First-principles data

At the DFT (r2SCAN) level, Sr2NbSnO6 (strontium niobium tin oxide) (P4/m) shows a N(E) within ~0.2 eV of E_F of 0.358 states/eV per atom. According to DFT-PBE, ordered Ba0.5Ca0.5MnO3 (P4/mmm) ((001) biaxial strain, ε = +1%) (remark: not the ground state; doubtful) has a N(E) within ~0.2 eV of E_F of 0.288 states/eV per atom and a near-E_F spin polarization of 92.87 %. According to DFT (r2SCAN), LiAg3Pd2H4 (lithium silver palladium hydride) (Amm2) (+2% [100] uniaxial strain) has a N(E) within ~0.2 eV of E_F of 0.110 states/eV per atom. According to WC, Si3C (P-4m2) ((001) biaxial strain, ε = +2.4%) has a N(E) within ~0.2 eV of E_F of 0.081 states/eV per atom. According to DFT-PBE, Li2CuNbO4 (P-6m2) has a N(E) within ~0.2 eV of E_F of 0.286 states/eV per atom. According to DFT-PBE, InAuSb2 (indium gold antimonide) (R3m) (with the lattice vectors of InGaSb2) has a N(E) within ~0.2 eV of E_F of 0.666 states/eV per atom and a mean carrier speed at the Fermi energy of 5.666 10⁵ m/s. At the RPBE level, Mn3AlC (manganese aluminum carbide) (Pm-3m) shows a N(E) within ~0.2 eV of E_F of 0.741 states/eV per atom, a near-E_F spin polarization of -41.93 % and a maximum site-projected spin moment of 1.353 μB. As measured, Mn3AlC (Pm-3m) has an ordered moment of 1.25 μB (perovskite type, for Mn). At the LAK level, gamma′-Ni3Ga shows a N(E) within ~0.2 eV of E_F of 0.464 states/eV per atom, a mean carrier speed at the Fermi energy of 3.192 10⁵ m/s, a near-E_F spin polarization of -43.28 % and a maximum site-projected spin moment of 0.435 μB. At the DFT-PBEsol level, PtPd2NiSi2 (P-4m2) (+1.5% biaxial strain in the (100) plane, other dimensions held) shows a N(E) within ~0.2 eV of E_F of 0.546 states/eV per atom, a ΔE vs. the undeformed cell of 8.163 meV per atom and an average of the two in-plane principal stresses (tension taken as positive) of 5.769 GPa. According to DFT (LDA), ZrMoC2 (zirconium molybdenum carbide) (P4/mmm) ((001) biaxial strain, ε = +0.75%) has a N(E) within ~0.2 eV of E_F of 0.440 states/eV per atom and a mean carrier speed at the Fermi energy of 6.123 10⁵ m/s. According to DFT-PBEsol, CoRu intermetallic (R-3m) (remark: not the ground state) has a N(E) within ~0.2 eV of E_F of 1.395 states/eV per atom and a mean carrier speed at the Fermi energy of 4.036 10⁵ m/s. According to DFT-PBEsol, CrMoN2 (chromium molybdenum nitride) (P-3m1) has a N(E) within ~0.2 eV of E_F of 0.647 states/eV per atom. At the DFT-PBE level, Ga3Ge2 (gallium germanide) (P4/mbm) (remark: doubtful) shows a N(E) within ~0.2 eV of E_F of 0.453 states/eV per atom. According to DFT-PBEsol, NbNi4Sn (F-43m) (on the lattice of ZrNi4Sn) has a N(E) within ~0.2 eV of E_F of 0.851 states/eV per atom, a near-E_F spin polarization of -20.89 % and a maximum site-projected spin moment of 0.204 μB. At the LDA (VWN) level, NaMoO2 (R-3m) shows a N(E) within ~0.2 eV of E_F of 0.267 states/eV per atom and a mean carrier speed at the Fermi energy of 6.512 10⁵ m/s. According to PBE+rVV10L, HfNbGe4 (hafnium niobium germanide) (F222) ((001) biaxial strain, ε = +1.5%) has a N(E) within ~0.2 eV of E_F of 0.327 states/eV per atom.